{"compound": "Ti3Fe4", "space_group": "No. 139", "method": "MACE-MPA-0 (machine-learned potential)", "G_H [GPa]": 66.09, "Young's modulus E in the Hill approximation [GPa]": 171.1, "elastic constant C11 [GPa]": 231.3, "elastic constant C12 [GPa]": 117.3, "elastic constant C13 [GPa]": 97.76, "elastic constant C33 [GPa]": 178.1}
{"compound": "ZrV2Te4", "space_group": "C2/m", "method": "PET-OMat-S (machine-learned potential)", "remark": "not the ground state", "G_H [GPa]": 29.81, "Young's modulus E in the Hill approximation [GPa]": 73.57, "ν_VRH": 0.234, "longitudinal acoustic velocity (polycrystalline average) [km s⁻¹]": 3.675, "isotropic aggregate V_S [km s⁻¹]": 2.166, "Θ_D (elastic) [K]": 240.4}
{"compound": "Co2P", "space_group": "No. 139", "method": "HSE06", "G_H [GPa]": 131.8, "Young's modulus E in the Hill approximation [GPa]": 337.8, "ν_VRH": 0.282, "longitudinal acoustic velocity (polycrystalline average) [km s⁻¹]": 7.558, "isotropic aggregate V_S [km s⁻¹]": 4.167, "Θ_D (elastic) [K]": 624.4}
{"compound": "PtZn8", "space_group": "No. 139", "method": "PET-OMAD-S (machine-learned potential)", "G_H [GPa]": 19.71, "Young's modulus E in the Hill approximation [GPa]": 55.68, "elastic constant C11 [GPa]": 128.0, "elastic constant C12 [GPa]": 84.85, "elastic constant C13 [GPa]": 102.8, "elastic constant C33 [GPa]": 122.4}
{"compound": "CoPt4Ni2Cu", "space_group": "No. 99", "method": "EAM (force field)", "G_H [GPa]": 58.37, "Young's modulus E in the Hill approximation [GPa]": 160.5, "elastic constant C11 [GPa]": 306.6, "elastic constant C12 [GPa]": 151.8, "elastic constant C13 [GPa]": 194.2, "elastic constant C33 [GPa]": 238.7}
{"compound": "Ir3NiCu2", "space_group": "P4mm", "method": "PET-OMat-S (machine-learned potential)", "G_H [GPa]": 106.9, "Young's modulus E in the Hill approximation [GPa]": 277.1, "elastic constant C11 [GPa]": 401.0, "elastic constant C12 [GPa]": 140.6, "elastic constant C13 [GPa]": 181.3, "elastic constant C33 [GPa]": 257.3}
{"compound": "Ga2Al5Sb7", "space_group": "No. 160", "method": "SevenNet-l3i5 (machine-learned potential)", "G_H [GPa]": 16.56, "Young's modulus E in the Hill approximation [GPa]": 43.53, "elastic constant C11 [GPa]": 63.34, "elastic constant C12 [GPa]": 28.05, "elastic constant C13 [GPa]": 25.48, "elastic constant C33 [GPa]": 66.80}
{"compound": "C14H4Cl6N4", "space_group": "No. 2", "method": "r2SCAN+D3(BJ)", "G_H [GPa]": 6.78, "Young's modulus E in the Hill approximation [GPa]": 17.36, "ν_VRH": 0.281}
{"compound": "CsAsCl6", "space_group": "No. 166", "method": "PET-MAD-S 1.6 (machine-learned potential)", "G_H [GPa]": 5.76, "Young's modulus E in the Hill approximation [GPa]": 14.68, "elastic constant C11 [GPa]": 28.75, "elastic constant C12 [GPa]": 5.74, "elastic constant C13 [GPa]": -0.04, "elastic constant C33 [GPa]": 29.37}
{"compound": "TiSiC2", "space_group": "No. 26", "method": "PET-MAD-S 1.6 (machine-learned potential)", "G_H [GPa]": 79.42, "Young's modulus E in the Hill approximation [GPa]": 202.2, "ν_VRH": 0.273, "longitudinal acoustic velocity (polycrystalline average) [km s⁻¹]": 8.305, "isotropic aggregate V_S [km s⁻¹]": 4.641, "Θ_D (elastic) [K]": 686.4}
{"compound": "YGaN2", "space_group": "No. 156", "system": "at the lattice parameters of InGaN2", "method": "PET-OMAD-S (machine-learned potential)", "G_H [GPa]": 18.74, "Young's modulus E in the Hill approximation [GPa]": 54.33, "elastic constant C11 [GPa]": 225.9, "elastic constant C12 [GPa]": 158.8, "elastic constant C13 [GPa]": 140.2, "elastic constant C33 [GPa]": 287.0}
{"compound": "Ni4Al5", "space_group": "No. 2", "method": "MACE-MPA-0 (machine-learned potential)", "G_H [GPa]": 51.57, "Young's modulus E in the Hill approximation [GPa]": 137.8, "ν_VRH": 0.336, "longitudinal acoustic velocity (polycrystalline average) [km s⁻¹]": 6.202, "isotropic aggregate V_S [km s⁻¹]": 3.081, "Θ_D (elastic) [K]": 442.9}
{"compound": "GaAlAsSb", "space_group": "No. 156", "method": "r²SCAN", "G_H [GPa]": 35.70, "Young's modulus E in the Hill approximation [GPa]": 89.53, "elastic constant C11 [GPa]": 109.1, "elastic constant C12 [GPa]": 39.50, "elastic constant C13 [GPa]": 27.32, "elastic constant C33 [GPa]": 140.5}
{"compound": "NiCoSn8", "space_group": "No. 21", "method": "PET-OMat-S (machine-learned potential)", "G_H [GPa]": 29.05, "Young's modulus E in the Hill approximation [GPa]": 73.73, "ν_VRH": 0.269, "longitudinal acoustic velocity (polycrystalline average) [km s⁻¹]": 3.462, "isotropic aggregate V_S [km s⁻¹]": 1.947, "Θ_D (elastic) [K]": 226.4}
{"compound": "Ti10Zn8InGa", "space_group": "I4/mmm", "method": "PET-MAD-S 1.6 (machine-learned potential)", "G_H [GPa]": 46.51, "Young's modulus E in the Hill approximation [GPa]": 121.4, "elastic constant C11 [GPa]": 156.9, "elastic constant C12 [GPa]": 49.50, "elastic constant C13 [GPa]": 97.00, "elastic constant C33 [GPa]": 145.3}
{"compound": "BaAgSn6", "space_group": "No. 123", "method": "PET-OMAD-S (machine-learned potential)", "G_H [GPa]": 4.14, "Young's modulus E in the Hill approximation [GPa]": 12.02, "elastic constant C11 [GPa]": 48.43, "elastic constant C12 [GPa]": 40.65, "elastic constant C13 [GPa]": 37.70, "elastic constant C33 [GPa]": 53.82}
{"compound": "Pb2SnS2Te", "space_group": "No. 156", "method": "PET-MAD-S 1.6 (machine-learned potential)", "G_H [GPa]": 23.86, "Young's modulus E in the Hill approximation [GPa]": 61.62, "elastic constant C11 [GPa]": 77.86, "elastic constant C12 [GPa]": 30.78, "elastic constant C13 [GPa]": 39.00, "elastic constant C33 [GPa]": 69.07}
{"compound": "B4NP2As", "space_group": "P3m1", "method": "GFN1-xTB (tight binding)", "G_H [GPa]": 114.0, "Young's modulus E in the Hill approximation [GPa]": 284.9, "elastic constant C11 [GPa]": 334.1, "elastic constant C12 [GPa]": 138.8, "elastic constant C13 [GPa]": 70.44, "elastic constant C33 [GPa]": 483.8}
{"compound": "LuScGe2O7", "space_group": "C2", "method": "PBEsol", "G_H [GPa]": 48.55, "Young's modulus E in the Hill approximation [GPa]": 130.4, "ν_VRH": 0.343, "longitudinal acoustic velocity (polycrystalline average) [km s⁻¹]": 6.027, "isotropic aggregate V_S [km s⁻¹]": 2.949}
{"compound": "BaHfAs2", "space_group": "P63/mmc", "method": "SevenNet-l3i5 (machine-learned potential)", "G_H [GPa]": 30.16, "Young's modulus E in the Hill approximation [GPa]": 79.06, "elastic constant C11 [GPa]": 100.5, "elastic constant C12 [GPa]": 44.81, "elastic constant C13 [GPa]": 57.01, "elastic constant C33 [GPa]": 110.3}
{"compound": "Ca4Cu8PbGeAs6", "space_group": "I-42m", "method": "PET-OMAD-S (machine-learned potential)", "G_H [GPa]": 29.29, "Young's modulus E in the Hill approximation [GPa]": 78.24, "elastic constant C11 [GPa]": 120.5, "elastic constant C12 [GPa]": 51.92, "elastic constant C13 [GPa]": 58.58, "elastic constant C33 [GPa]": 137.2}
{"compound": "Sr2Cu2CdO2Se2", "space_group": "No. 139", "system": "at the lattice parameters of Sr2Cu2ZnO2Se2", "method": "MACE-MPA-0 (machine-learned potential)", "G_H [GPa]": 15.55, "Young's modulus E in the Hill approximation [GPa]": 44.07, "elastic constant C11 [GPa]": 205.5, "elastic constant C12 [GPa]": 76.53, "elastic constant C13 [GPa]": 49.02, "elastic constant C33 [GPa]": 97.31}
{"compound": "CaCu3O4", "space_group": "No. 65", "method": "PBEsol", "remark": "doubtful", "G_H [GPa]": 42.16, "Young's modulus E in the Hill approximation [GPa]": 111.8, "ν_VRH": 0.326, "longitudinal acoustic velocity (polycrystalline average) [km s⁻¹]": 5.626, "isotropic aggregate V_S [km s⁻¹]": 2.861, "Θ_D (elastic) [K]": 418.4}
{"compound": "NaCl", "space_group": "No. 160", "method": "MACE-MPA-0 (machine-learned potential)", "G_H [GPa]": 4.55, "Young's modulus E in the Hill approximation [GPa]": 12.62, "elastic constant C11 [GPa]": 26.45, "elastic constant C12 [GPa]": 17.08, "elastic constant C13 [GPa]": 14.31, "elastic constant C33 [GPa]": 24.05, "measured": "NaCl (Fm-3m): Young's modulus = 40 GPa (polycrystal, hot forged); NaCl (cubic, Fm-3m): shear modulus = 15 GPa (polycrystal, 293 K)"}
{"compound": "ZrTiSi2Se2", "space_group": "No. 99", "method": "PET-MAD-S 1.6 (machine-learned potential)", "G_H [GPa]": 63.39, "Young's modulus E in the Hill approximation [GPa]": 151.9, "elastic constant C11 [GPa]": 211.2, "elastic constant C12 [GPa]": 68.79, "elastic constant C13 [GPa]": 62.83, "elastic constant C33 [GPa]": 70.76}
{"compound": "Ta5Sb", "space_group": "No. 189", "method": "SevenNet-l3i5 (machine-learned potential)", "remark": "doubtful: the cell is unstable against strain in DFT", "G_H [GPa]": 21.15, "Young's modulus E in the Hill approximation [GPa]": 61.07, "ν_VRH": 0.444, "longitudinal acoustic velocity (polycrystalline average) [km s⁻¹]": 3.723, "isotropic aggregate V_S [km s⁻¹]": 1.185, "Θ_D (elastic) [K]": 150.9}
{"compound": "SrAg4Sn", "space_group": "No. 216", "method": "r²SCAN", "G_H [GPa]": 30.15, "Young's modulus E in the Hill approximation [GPa]": 79.16, "elastic constant C11 [GPa]": 101.9, "elastic constant C12 [GPa]": 54.62, "elastic constant C44 [GPa]": 35.50}
{"compound": "Fe3Co2Pt", "space_group": "No. 164", "method": "EAM (force field)", "G_H [GPa]": 80.38, "Young's modulus E in the Hill approximation [GPa]": 215.8, "elastic constant C11 [GPa]": 377.1, "elastic constant C12 [GPa]": 170.7, "elastic constant C13 [GPa]": 139.5, "elastic constant C33 [GPa]": 404.5}
{"compound": "MgZn4S2Se3", "space_group": "No. 160", "method": "PET-OMat-S (machine-learned potential)", "G_H [GPa]": 25.88, "Young's modulus E in the Hill approximation [GPa]": 67.50, "elastic constant C11 [GPa]": 99.98, "elastic constant C12 [GPa]": 39.78, "elastic constant C13 [GPa]": 32.93, "elastic constant C33 [GPa]": 106.4}
{"compound": "RuPt4Ni3Si4", "space_group": "No. 6", "method": "SevenNet-0 (machine-learned potential)", "G_H [GPa]": 26.99, "Young's modulus E in the Hill approximation [GPa]": 77.48, "ν_VRH": 0.436, "longitudinal acoustic velocity (polycrystalline average) [km s⁻¹]": 4.392, "isotropic aggregate V_S [km s⁻¹]": 1.484, "Θ_D (elastic) [K]": 212.6}
{"compound": "Sr3PbCu2O6", "space_group": "No. 2", "system": "P-1 chemical order, 44% hetero-pairs", "method": "PBEsol", "G_H [GPa]": 51.54, "Young's modulus E in the Hill approximation [GPa]": 133.3, "largest normal-mode wavenumber at the simulation cell's Brillouin-zone center [cm-1]": 516.7, "energy difference ΔE with respect to the C2 ordered configuration [meV atom⁻¹]": 2.722, "ν_VRH": 0.293, "longitudinal acoustic velocity (polycrystalline average) [km s⁻¹]": 5.131}
{"compound": "Mg2HgS2Te", "space_group": "No. 44", "system": "at the lattice parameters of Cd2HgS2Te", "method": "PBEsol", "G_H [GPa]": 16.34, "Young's modulus E in the Hill approximation [GPa]": 42.96, "ν_VRH": 0.314, "longitudinal acoustic velocity (polycrystalline average) [km s⁻¹]": 3.712, "isotropic aggregate V_S [km s⁻¹]": 1.931}